CaHf(BO3)2 (space group R-3)
functional: r²SCAN
net magnetic moment μ: 0.00 μB per atom

Nb2Mn (space group I4/mcm)
functional: r²SCAN
net magnetic moment μ: 0.48 μB per atom

Zr3Mo5N3 (space group P4/mmm)
functional: r²SCAN
net magnetic moment μ: 0.00 μB per atom

NiTe3 (space group R-3)
functional: r²SCAN+rVV10
net magnetic moment μ: 0.00 μB per atom

infinite-layer CaCuO2
functional: r²SCAN
net magnetic moment μ: 0.00 μB per atom

Mn3Se2S (space group P63/mmc)
functional: r²SCAN+rVV10
net magnetic moment μ: 0.00 μB per atom

GeTeSe (space group I41/acd)
functional: r²SCAN+rVV10
net magnetic moment μ: 0.00 μB per atom

LaTi3O6 (space group C2/m)
functional: r²SCAN+U
net magnetic moment μ: 0.00 μB per atom

In4C4PH12ClF12 (space group R3m)
functional: r²SCAN
net magnetic moment μ: 0.00 μB per atom

MnGaSi (space group Cmmm)
functional: r²SCAN
net magnetic moment μ: 0.00 μB per atom

AgGaGe2As4 (space group I-4)
functional: r²SCAN+rVV10
net magnetic moment μ: 0.00 μB per atom

Bi2CuO6 (space group P21/c)
functional: r²SCAN
net magnetic moment μ: 0.13 μB per atom

Fe3GeH (space group Pm-3m)
functional: r²SCAN
net magnetic moment μ: 1.58 μB per atom

BaNi2SiO6 (space group P2/c)
functional: r²SCAN+U
remark: the magnetic order is undecided
net magnetic moment μ: 0.06 μB per atom

Ni2Th7N5 (space group Cmmm)
functional: r²SCAN
net magnetic moment μ: 0.00 μB per atom

Na3RhO2 (space group Ibam)
functional: r²SCAN
remark: the magnetic order is undecided
net magnetic moment μ: 0.00 μB per atom